Computed values

In-Ga-Zn oxide (amorphous, 2:3:1 metal atomic ratio), O atom (bonded to 3 Ga; to 3 Ga and 1 Zn without the defect; 3.88 Å from the defect) at interstitial H (charge +1; as a hydroxyl; nearest metals Ga at 2.4 Å, In at 2.5 Å, Ga at 2.5 Å, Ga at 2.8 Å and Ga at 3.0 Å); DFT (r2SCAN) (remark: not checked against measurements; a learned potential made the glass; includes a lasting rearrangement of the glass; without the cell's charged background, about 0.2 eV higher per unit of positive charge; with the core hole its sign may differ); O 1s binding energy shift without final-state effects, relative to the O average in the defect-free film 0.17 eV; initial-state contribution to the O 1s binding energy shift, referenced to the same atom with no defect present -0.14 eV
In-Ga-Zn oxide (amorphous, 5:1:6 metal atomic ratio), O atom (bonded to 2 In and 2 Zn; 3.77 Å from the defect) at interstitial H (charge -1; as a hydroxyl; nearest metals Zn at 2.3 Å, Zn at 2.4 Å, Zn at 2.5 Å, In at 2.9 Å and Zn at 2.9 Å); DFT (r2SCAN) (remark: not checked against measurements; a learned potential made the glass; it may ionize in a larger cell; metals trap two of the electrons, and in HSE06 such forms are almost never as stable as charge +1; includes a lasting rearrangement of the glass; without the cell's charged background, about 0.2 eV higher per unit of positive charge; with the core hole its sign may differ); O 1s binding energy shift without final-state effects, relative to the O average in the defect-free film 0.26 eV; initial-state contribution to the O 1s binding energy shift, referenced to the same atom with no defect present 0.18 eV
amorphous In-Zn oxide (In:Zn = 2:1), O atom (bonded to 1 In and 2 Zn; 3.59 Å from the defect) at an O vacancy (charge +2; the missing O was bonded to 3 In and 1 Zn; nearest metals Zn at 2.1 Å, In at 2.4 Å, In at 2.5 Å, In at 3.0 Å and Zn at 3.7 Å); DFT (r2SCAN) (remark: not checked against measurements; a learned potential made the glass; includes a lasting rearrangement of the glass; without the cell's charged background, about 0.2 eV higher per unit of positive charge; with the core hole its sign may differ); O 1s binding energy shift without final-state effects, relative to the O average in the defect-free film -0.04 eV; initial-state contribution to the O 1s binding energy shift, referenced to the same atom with no defect present -0.09 eV
amorphous oxide of Ga and Zn in the atomic ratio 1:2, O atom (bonded to 4 Zn; 3.16 Å from the defect) at an O vacancy holding one H (charge -1; as H on metal; the missing O was bonded to 4 Zn; nearest metals Zn at 1.8 Å, Zn at 1.8 Å, Zn at 2.0 Å, Zn at 2.2 Å and Ga at 3.1 Å); DFT (r2SCAN) (remark: not checked against measurements; a learned potential made the glass; it may ionize in a larger cell; metals trap two of the electrons, and in HSE06 such forms are almost never as stable as charge +1; without the cell's charged background, about 0.2 eV higher per unit of positive charge; with the core hole its sign may differ); O 1s binding energy shift without final-state effects, relative to the O average in the defect-free film 0.15 eV; initial-state contribution to the O 1s binding energy shift, referenced to the same atom with no defect present -0.01 eV
amorphous oxide of In and Ga in the atomic ratio 1:1, O atom (bonded to 1 In and 2 Ga; 3.81 Å from the defect) at interstitial H (charge -1; as H on metal; nearest metals In at 1.7 Å, Ga at 2.7 Å, In at 2.8 Å, Ga at 2.8 Å and Ga at 3.4 Å); DFT (r2SCAN) (remark: not checked against measurements; a learned potential made the glass; usually not the lowest form at this charge; without the cell's charged background, about 0.2 eV higher per unit of positive charge; with the core hole its sign may differ); O 1s binding energy shift without final-state effects, relative to the O average in the defect-free film 0.10 eV; initial-state contribution to the O 1s binding energy shift, referenced to the same atom with no defect present 0.00 eV
In-Ga-Zn oxide (amorphous, 10:1:1 metal atomic ratio), O atom (neighbours Zn at 1.96 Å (which has 4 O), In at 2.15 Å (5 O), In at 2.27 Å (6 O), In at 2.33 Å (6 O); 2.14 Å from the defect) at an O vacancy (charge +2; the missing O was bonded to 2 In and 2 Zn; nearest metals Zn at 2.2 Å, In at 2.3 Å, In at 2.5 Å, Zn at 2.5 Å and In at 3.4 Å); DFT (r2SCAN) (remark: not checked against measurements; a learned potential made the glass; without the cell's charged background, about 0.2 eV higher per unit of positive charge; with the core hole its sign may differ); O 1s binding energy shift without final-state effects, relative to the O average in the defect-free film 0.08 eV; initial-state contribution to the O 1s binding energy shift, referenced to the same atom with no defect present 0.40 eV
amorphous oxide of In and Zn in the atomic ratio 1:1, O atom (neighbours Zn at 1.94 Å (which has 4 O), Zn at 1.98 Å (5 O), In at 2.11 Å (5 O), In at 2.21 Å (6 O)), sample 6, generated by quenching, no defect introduced; DFT (r2SCAN) (remark: not checked against measurements; a learned potential made the glass); O 1s binding energy shift without final-state effects, relative to the O average in the defect-free film 0.12 eV
amorphous oxide of In and Ga in the atomic ratio 1:5, O atom (bonded to 2 In and 1 Ga; 3.84 Å from the defect) at interstitial H (charge -1; as H on metal; nearest metals In at 1.8 Å, Ga at 2.5 Å, Ga at 2.7 Å, Ga at 2.9 Å and Ga at 3.0 Å); DFT (r2SCAN) (remark: not checked against measurements; a learned potential made the glass; usually not the lowest form at this charge; without the cell's charged background, about 0.2 eV higher per unit of positive charge; with the core hole its sign may differ); O 1s binding energy shift without final-state effects, relative to the O average in the defect-free film -0.58 eV; initial-state contribution to the O 1s binding energy shift, referenced to the same atom with no defect present -0.28 eV